Computed values

ordered Al2Hf0.5Zr0.5N2 in P2/m was studied in rev-vdW-DF2 (remark: doubtful: it includes the strain energy of another functional's geometry), where its mixing energy relative to Al2ZrN2 and Al2HfN2 in the R-3m structure equals 0.374 meV atom⁻¹.